Computed values

CaAlBSnO6 (R3) was studied in SevenNet-0 (machine-learned potential) (remark: doubtful: the cell and its end members may not have kept one structure), where its energy of mixing from CaB2SnO6 and CaAl2SnO6 in the R-3 structure equals 126.7 meV/atom.